Simulation summary

formula & space group & case & observed & functional & remark & result \\
\hline
rhombohedral Sb2Te3 & R-3m & scheme: MBD-FI, parts: layers & - & HSE06 without dispersion (on r2SCAN+D4's structures) & - & exfoliation energy (HSE06, no vdW correction) 1.7 meV/Å^2 \\
MnNi3Ga & C2/c & face: (1 5 -1) & - & r2SCAN & - & mean surface energy of the equilibrium morphology 1.92 J m⁻²; flatness of the Wulff construction 1.01; equilibrium crystal shape (ECS) elongation 1.073; Wadell sphericity of the Wulff polyhedron 0.94; nanoparticle formation energy (size 5 nm) -0.101 eV/atom \\
rhombohedral AgAsO$_3$ & R$\bar{3}$ & - & - & HSE06 & - & calculated VBM–CBM gap 2.20 eV \\
monoclinic BiIn$_{31}$Se$_{32}$S$_{16}$ & Cm & - & - & HSEsol & - & net magnetization 0.00 Bohr magnetons per atom \\
wolframite-type scandium orthotantalate & P2/c & Ta-site Hf (Hf$_{Ta}$) & - & r2SCAN, against HSE06's band edges & - & acceptor ionization energy ΔE$_A$ from the valence band edge 1.06 eV; ionisation energy of the defect's deepest level with respect to the closer band edge 1.06 eV; defect luminescence band maximum 3.56 eV; classical capture barrier height in the configuration coordinate diagram 2.70 eV \\
K5BaTaP4 & Cc & - & - & the study of doping limits (r2SCAN, against HSE06's band edges) & - & n-type doping limit below the conduction band minimum 0.234 eV; lowest Fermi level attainable by p-type doping, referenced to the VBM 0.12 eV \\
orthorhombic ordered MgGe$_{0.5}$Si$_{0.5}$N$_2$(010) slab & Pmn2$_1$ & - & - & r2SCAN & - & IP 4.53 eV \\
orthorhombic KCdAsO$_4$ & Pnma & - & - & r2SCAN & - & V/N 14.4 Å³ per atom \\
Ba5In2Al3Sn & P-6m2 & - & - & r2SCAN & - & V/N 34.0 Å³ per atom \\
rhombohedral Fe$_4$CoAl$_2$(11$\bar{2}$0) slab & R$\bar{3}$m & - & - & BEEF-vdW, on RPBE's structures & - & O adsorption energy (BEEF-vdW) -1.14 eV \\
triclinic Sr$_2$Sc$_2$(B$_2$O$_5$)(BO$_3$)$_2$ & P$\bar{1}$ & - & - & r2SCAN & - & theoretical density 3.65 g cm⁻³; formation energy with respect to competing phases 0 meV per atom; energy of cohesion 6.73 eV/atom \\
HP-LaPtSn(11$\bar{2}$1) slab & - & - & - & r2SCAN+rVV10 & - & specific surface energy 1.17 J m⁻² \\
monoclinic CrV$_2$O$_5$ & C2/c & - & - & HSE06 & - & V/N 10.1 Å³ per atom \\
Cu5(NH3)4(CN)6 & P21/c & - & - & r2SCAN+rVV10 & - & incompressibility 32 GPa \\
orthorhombic silver bismuth sulphide & Pnma & - & AgBiS2 (phase not stated): formation enthalpy = -118.6 kJ/mol (298 K, EMF) & r2SCAN+rVV10 & - & E$_f$ -0.29 eV/atom \\
orthorhombic Ac$_3$Pt$_4$Ga$_4$ & Immm & - & - & r2SCAN & - & theoretical density 11.47 g cm⁻³; formation energy with respect to competing phases -10 meV per atom; energy of cohesion 5.13 eV/atom; DOS at E$_F$ 0.56 per eV per atom \\
tetragonal ordered Ga$_{0.75}$Al$_{0.25}$Sb(102) slab & I$\bar{4}$2m & - & - & r2SCAN & - & specific surface energy 0.59 J m⁻² \\
orthorhombic Fe$_7$Ni$_5$(041) slab & Cmmm & - & - & r2SCAN & - & specific surface energy 2.45 J m⁻² \\
trigonal CdIr$_2$O$_6$ & P$\bar{3}$1m & - & - & r2SCAN & the magnetic order is undecided & net magnetization 0.00 Bohr magnetons per atom \\
orthorhombic Pd$_3$Te$_2$ & Ibam & - & Pd3Te2 (Rh3Te2 type, Cmcm): density = 9.87 g/cm³ (X-ray density, X-ray diffraction) & r2SCAN & - & theoretical density 9.53 g cm⁻³; formation energy with respect to competing phases 60 meV per atom; energy of cohesion 3.71 eV/atom; DOS at E$_F$ 0.59 per eV per atom \\
MnP-type rhodium monogermanide(101) slab & - & - & - & r2SCAN & - & specific surface energy 1.56 J m⁻² \\
LiCuSe2 & Pnnm & - & - & HSE06 & - & calculated minimum direct band gap 1.06 eV; calculated SOC-corrected band gap 0.36 eV \\
hexagonal Ba$_4$H$_6$O & P6$_3$mc & - & - & HSE06 & - & calculated VBM–CBM gap 3.83 eV \\
kesterite Cu2ZnGeS4 & I-4 & - & - & r2SCAN & - & elastic shear modulus 38 GPa; modulus of elasticity in tension 98 GPa \\
ZnC2O4 & P21/c & (001) surface & - & r2SCAN+rVV10 & - & ionization energy (IE) calculated with a semilocal XC functional 7.83 eV; CBM depth below vacuum (semi-local functional) 4.16 eV \\
ThRhIn & P-62m & - & - & r2SCAN & - & V/N 22.6 Å³ per atom \\
orthorhombic perovskite yttrium orthoscandate & - & - & - & r2SCAN0 & - & E$_f$ -3.92 eV/atom \\
orthorhombic LiZnCl$_3$ & Cmc2$_1$ & - & - & HSE06+D3 & - & calculated minimum direct band gap 5.87 eV; theoretical density 2.82 g cm⁻³; formation energy with respect to competing phases 13 meV per atom \\
orthorhombic ScTeI & Pmmn & - & - & rev-vdW-DF2 & - & E$_f$ -1.25 eV/atom \\
monoclinic Ti$_8$CN$_2$ & C2/m & dilute P solute & - & r2SCAN & - & solution energy of P relative to its pure element -1.59 eV; phosphorus solution energy E$_{sol}$ at saturation 2.12 eV; change in supercell volume due to one P atom 13.9 Å^3 \\
tetragonal Zr$_4$TiSiSb$_2$ & I4/mcm & - & - & r2SCAN+rVV10 & - & E$_f$ -0.89 eV/atom \\
scheelite-type barium tungsten oxide & I4$_1$/a & - & - & r2SCAN & - & energy of the self-trapped hole level above the valence band maximum 2.29 eV; E$_{ST}$ (hole) 0.60 eV; depth of the self-trapped hole level on O 2.29 eV \\